Simulation summary

At the r2SCAN+rVV10 level, BaAl<sub>2</sub>Se<sub>2</sub>S<sub>2</sub> (space group Cccm, orthorhombic) shows an Al–S nearest-neighbor distance of 2.25 angstrom, an Al–Se nearest-neighbor distance of 2.40 angstrom and a Ba–S nearest-neighbor distance of 3.31 angstrom.
At the r2SCAN level, K<sub>2</sub>Ca<sub>3</sub>Si<sub>3</sub>O<sub>10</sub> (space group C2/c, monoclinic) shows a Si–O nearest-neighbor distance of 1.59 angstrom, a Ca–O nearest-neighbor distance of 2.25 angstrom and a K–O nearest-neighbor distance of 2.71 angstrom.
According to r2SCAN, CaPtSn (space group P-62m, hexagonal) has a Pt–Sn nearest-neighbor distance of 2.80 angstrom and a Ca–Pt nearest-neighbor distance of 3.02 angstrom.
At the r2SCAN+U level, NaSrCrF6 (space group P21/c) shows a Cr–F nearest-neighbor distance of 1.89 angstrom, a Na–F nearest-neighbor distance of 2.18 angstrom and a Sr–F nearest-neighbor distance of 2.44 angstrom.
According to r2SCAN, Hf<sub>3</sub>CrCo<sub>8</sub> (space group R3m, rhombohedral) has a NN Co–Co separation of 2.41 angstrom, a Hf–Co nearest-neighbor distance of 2.74 angstrom and a Cr–Co nearest-neighbor distance of 2.79 angstrom.
At the r2SCAN+rVV10 level, TeSeI2 (space group Cm) shows a Te–Se nearest-neighbor distance of 2.65 angstrom and a Te–I nearest-neighbor distance of 2.83 angstrom.
According to r2SCAN, Pd8Ga (space group I4/mmm) has a Pd–Ga nearest-neighbor distance of 2.59 angstrom and a NN Pd–Pd separation of 2.68 angstrom.
According to r2SCAN+rVV10, K<sub>4</sub>Ge(P<sub>2</sub>S<sub>6</sub>)<sub>2</sub> (space group C2/c, monoclinic) has a P–S nearest-neighbor distance of 1.96 angstrom, a Ge–S nearest-neighbor distance of 2.22 angstrom and a K–S nearest-neighbor distance of 3.15 angstrom.
At the r2SCAN+rVV10 level, C2H2ClN3 (space group Pca21) shows a H–N nearest-neighbor distance of 1.04 angstrom, a C–H nearest-neighbor distance of 1.08 angstrom, a C–N nearest-neighbor distance of 1.32 angstrom and a C–Cl nearest-neighbor distance of 1.70 angstrom.
According to r2SCAN, AgTaO<sub>2</sub>(SeO<sub>3</sub>) (space group Pbcm, orthorhombic) has a Se–O nearest-neighbor distance of 1.67 angstrom, a Ta–O nearest-neighbor distance of 1.88 angstrom and an Ag–O nearest-neighbor distance of 2.29 angstrom.
According to r2SCAN+U, Cr<sub>4</sub>Si<sub>2</sub>O<sub>7</sub>Br<sub>2</sub> (space group Pc, monoclinic) has a Si–O nearest-neighbor distance of 1.61 angstrom, a Cr–O nearest-neighbor distance of 1.96 angstrom and a Cr–Br nearest-neighbor distance of 2.54 angstrom.
According to r2SCAN, Nb<sub>4</sub>BSe<sub>5</sub> (space group C2/m, monoclinic) has a Nb–B nearest-neighbor distance of 2.17 angstrom and a Nb–Se nearest-neighbor distance of 2.57 angstrom.
According to r2SCAN+rVV10, C<sub>14</sub>H<sub>12</sub>O<sub>2</sub> (space group P-1, triclinic) has a C–H nearest-neighbor distance of 1.08 angstrom, a C–O nearest-neighbor distance of 1.22 angstrom and a NN C–C separation of 1.33 angstrom.
At the r2SCAN level, Ag<sub>4</sub>GaAl<sub>8</sub> (space group Pm, monoclinic) shows a Ga–Al nearest-neighbor distance of 2.64 angstrom, an Ag–Al nearest-neighbor distance of 2.70 angstrom and a NN Al–Al separation of 2.73 angstrom.
At the r2SCAN level, NaCu<sub>2</sub>F<sub>8</sub> (space group C2/m, monoclinic) shows a Cu–F nearest-neighbor distance of 1.73 angstrom and a Na–F nearest-neighbor distance of 2.26 angstrom.
At the r2SCAN level, Ca2Au2SbAs (space group P3m1) shows an Au–As nearest-neighbor distance of 2.63 angstrom, an Au–Sb nearest-neighbor distance of 2.64 angstrom, a Ca–As nearest-neighbor distance of 3.19 angstrom and a Ca–Au nearest-neighbor distance of 3.19 angstrom.